DFT results

Formula & Space group & System & Theory & Remark & Result \\
\hline
VCo2Zn & P4/mmm & - & HSE06 & - & average DOS within approximately ±0.2 eV of the Fermi level 0.581 states/eV per atom; average Fermi velocity 2.947 10⁵ m/s \\
Heusler AlNi₂Ta & - & +1% biaxial strain in the (001) plane, other dimensions held & v2-sregTM & - & average DOS within approximately ±0.2 eV of the Fermi level 0.584 states/eV per atom; average Fermi velocity 3.594 10⁵ m/s \\
rhombohedral AsSc₂Sn & R-3m, no. 166 & - & LDA & - & average DOS within approximately ±0.2 eV of the Fermi level 0.387 states/eV per atom; average Fermi velocity 4.823 10⁵ m/s \\
CoMo & Pm-3m & - & SCAN & not the ground state & average DOS within approximately ±0.2 eV of the Fermi level 0.811 states/eV per atom; spin polarisation of the electronic states near the Fermi level 11.22 %; largest local spin magnetic moment μ_spin 1.821 μ_B \\
B19 IrMo & - & -2% biaxial strain in the (001) plane & PBEsol & - & average DOS within approximately ±0.2 eV of the Fermi level 0.685 states/eV per atom; average Fermi velocity 5.579 10⁵ m/s; total energy per atom referenced to zero strain 27.93 meV per atom; mean in-plane stress (negative in compression) -15.99 GPa \\
rhombohedral AlBa₂Ge & R3m, no. 160 & - & HISS & - & average DOS within approximately ±0.2 eV of the Fermi level 0.576 states/eV per atom; average Fermi velocity 3.943 10⁵ m/s \\
monoclinic AlAs₃In₃N & Cm, no. 8 & - & LDA & - & average DOS within approximately ±0.2 eV of the Fermi level 0.109 states/eV per atom \\
rhombohedral CuNi₂PdSc₄ & R-3m, no. 166 & +4.5% shear strain between [0001] and [1-100] & HSE06 & - & average DOS within approximately ±0.2 eV of the Fermi level 0.485 states/eV per atom; total energy per atom referenced to zero strain 5.217 meV per atom; shear component of the stress tensor 2.207 GPa \\